Calculated properties

compound  space group  system  theory  remark  result
Pb3SnTe4  P4/mmm, #123  (001) biaxial strain, ε = +2.4%  GFN1-xTB (tight binding)  -  E(ε) − E(0) 31.53 meV per atom; mean biaxial stress (tension positive) 6.826 GPa
ordered ZnTe0.25S0.25Se0.5  P3m1, #156  (0001) biaxial strain, ε = -2%  PET-OMAD-S (machine-learned potential)  -  E(ε) − E(0) 7.235 meV per atom; mean biaxial stress (tension positive) -2.567 GPa
CoNi3Si8  Pmmm, #47  +3.6% strain along the [001] axis, no transverse cell relaxation  GFN1-xTB (tight binding)  -  E(ε) − E(0) 7.871 meV per atom; uniaxial stress (+ tensile, − compressive) 4.572 GPa
zinc-blende mercury selenide  -  (001) biaxial strain, ε = +3%  r2SCAN  -  E(ε) − E(0) 5.359 meV per atom; mean biaxial stress (tension positive) 0.981 GPa
CrWN2  Pmm2, #25  -1% [010] uniaxial strain  MACE-MPA-0 (machine-learned potential)  -  E(ε) − E(0) 1.337 meV per atom; uniaxial stress (+ tensile, − compressive) -4.727 GPa
Zr6AlSb  C2/m, #12  (001) biaxial strain, ε = +1%  SevenNet-l3i5 (machine-learned potential)  -  E(ε) − E(0) 1.030 meV per atom; mean biaxial stress (tension positive) 0.755 GPa
MoW2O9  Cmmm, #65  -1.5% [001] uniaxial strain  PBEsol  -  E(ε) − E(0) 6.347 meV per atom; uniaxial stress (+ tensile, − compressive) -9.229 GPa
ordered Hf0.25Zr0.5Ti0.25O2  Pm, #6  (001) biaxial strain, ε = +1.5%  SevenNet-l3i5+D3(BJ) (machine-learned potential)  -  E(ε) − E(0) 2.553 meV per atom; mean biaxial stress (tension positive) 1.359 GPa
Hf6NbC4N3  R3m, #160  (11-20) biaxial strain, ε = -1%  PET-OMAD-S (machine-learned potential)  -  E(ε) − E(0) 3.701 meV per atom; mean biaxial stress (tension positive) -5.114 GPa
MgZn2O3  Cm, #8  (001) biaxial strain, ε = -1.6%  LDA  doubtful  E(ε) − E(0) 4.336 meV per atom
monoclinic sodium hydroxide  -  (001) biaxial strain, ε = +1%  PET-MAD-S 1.6 (machine-learned potential)  -  E(ε) − E(0) 0.671 meV per atom; mean biaxial stress (tension positive) 1.030 GPa
ScGe2NbO6  Amm2  -1% biaxial strain in the (001) plane  PBE  -  E(ε) − E(0) 1.705 meV per atom; mean biaxial stress (tension positive) -1.782 GPa